Simulation summary

cyclo[C(CH₂CH₃)CHCH(O)CHCHCH]* → cyclo[C(CHCH₃)CHCH(O)CHCHCH]* + H* on Mo(111)
functional: harmonic transition-state theory on RPBE//rev-vdW-DF2
log10 of the rate constant of the forward reaction in s⁻¹ at 200 °C: 11.1
log10 of the rate constant of the forward reaction in s⁻¹ at 300 °C: 11.4
log10 of the rate constant of the forward reaction in s⁻¹ at 400 °C: 11.6
log10 of the reverse rate constant in s⁻¹ at 300 °C, per site at unit coverages: 9.0

the reaction Ru(EtCp)(dmpd)* → Ru(cyclo[C(CHCH3)CHCHCHCH])(dmpd)* + H* on Ru(0001) precovered with 1.3 dmpd per nm², 1.59 nm² cell, dmpd: 2,4-dimethylpentadienyl
functional: harmonic transition-state theory on optB88-vdW//rev-vdW-DF2
remark: the same calculation in rev-vdW-DF2 missed its lab check on clean surfaces' barriers; may be too fast, as any rise to the separated fragments isn't counted
log10 of the rate constant of the forward reaction in s⁻¹ at 200 °C: 6.4
log10 of the rate constant of the forward reaction in s⁻¹ at 300 °C: 7.5
log10 of the rate constant of the forward reaction in s⁻¹ at 400 °C: 8.3